First-principles data

| formula | space group | case | method | remark | cleavage energy E_cl [J/m2] |
|---|---|---|---|---|---|
| W2S3Se | C2/m | sheet, 1 layer | CHGNet 0.3.0+D3(BJ) (machine-learned potential) | - | 0.51 |
| trigonal In2SeS | #164 | 2D slab, 2-layer | LDA | - | 0.21 |
| WSTe | Cm | sheet, 2 layers | PBE+D3(BJ) | - | 0.54 |
| monoclinic BiSbS3 | #8 | 2D slab, 2-layer | PBE+D3(BJ) | - | 0.34 |
| 3R-molybdenum ditelluride | #160 | 2D slab, thickness 1 layer | rev-vdW-DF2 | - | 0.36 |
| Sb4Se3Te3 | C2/m | sheet, 2 layers | PET-OMat-S+D3(BJ) (machine-learned potential) | - | 0.39 |
| orthorhombic MoSeTe | #62 | 2D slab, thickness 1 layer | PBE+D3(BJ) | - | 0.61 |
| Ge2SSe | Pmc21 | sheet, 2 layers | rVV10 | - | 0.52 |
| monoclinic HfTiN2Cl2 | #11 | 2D slab, 2-layer | rev-vdW-DF2 | - | 0.24 |
| 1T-platinum diselenide | #164 | 2D slab, 2-layer | PBE | doubtful: it includes the strain energy of another functional's geometry | -0.12 |
| alpha-tin monosulfide | - | 2D slab, 3-layer | rVV10 | - | 0.57 |
| monoclinic indium monoselenide | - | 2D slab, 4-layer | PBE+D3(BJ) | - | 0.54 |
| γ-gallium selenide | - | 2D slab, 3-layer | PET-OMat-S+D3(BJ) (machine-learned potential) | - | 0.32 |
| monoclinic Hf2Se3S3 | #6 | 2D slab, thickness 1 layer | PET-MAD-S 1.6+D3(BJ) (machine-learned potential) | doubtful | 0.35 |
| monoclinic Mo2S2SeTe | #8 | 2D slab, thickness 1 layer | PBE+D3(BJ) | - | 0.62 |
| rhombohedral SbGaSe2Te | #160 | 2D slab, 2-layer | r2SCAN | doubtful: it includes the strain energy of another functional's geometry | 0.06 |
| monoclinic In2Sb2S3Te3 | #8 | 2D slab, thickness 1 layer | PBE+D3(BJ) | - | 0.37 |
| brucite MgH2O2 | - | 2D slab, 3-layer | SevenNet-0+D3(BJ) (machine-learned potential) | - | 0.51 |
| monoclinic HfSSe | #12 | 2D slab, thickness 1 layer | PET-MAD-S 1.6+D3(BJ) (machine-learned potential) | - | 0.33 |
| orthorhombic antimony trisulfide | #62 | 2D slab, 2-layer | PBE+D3(BJ) | - | 0.58 |
| 1T-HfS2 | P-3m1 | sheet, 3 layers | MACE-MPA-0+D3(BJ) (machine-learned potential) | - | 0.37 |
| BiI3-type vanadium(III) bromide | - | 2D slab, thickness 1 layer | optB88-vdW | - | 0.37 |
| trigonal SnSSe | #156 | 2D slab, 2-layer | MACE-MPA-0+D3(BJ) (machine-learned potential) | - | 0.42 |
| monoclinic TaWS4 | #8 | 2D slab, 2-layer | rev-vdW-DF2 | - | 0.51 |
| Bi2Te3 | R-3m | sheet, 3 layers | PET-OMat-S+D3(BJ) (machine-learned potential) | - | 0.41 |
| graphite (C) | P63/mmc | sheet, 1 layer | r²SCAN+rVV10 | - | 0.36 |
| In2TeSe | R3m | sheet, 2 layers | PBE+D3(BJ) | - | 0.32 |
| ZrTiSeS5 | Pm | sheet, 1 layer | PBE+D3(BJ) | - | 0.42 |
| monoclinic Sb4SeSTe4 | #6 | 2D slab, 2-layer | LDA | - | 0.27 |
| trigonal Sc2Ge2Se5 | #164 | 2D slab, 2-layer | rev-vdW-DF2 | - | 0.28 |
| monoclinic Si3GeC2O4 | #5 | 2D slab, thickness 1 layer | r²SCAN+D3(BJ) | - | 0.44 |
| rhombohedral BiSbSeTe2 | #160 | 2D slab, 3-layer | PET-OMAD-S+D3(BJ) (machine-learned potential) | - | 0.78 |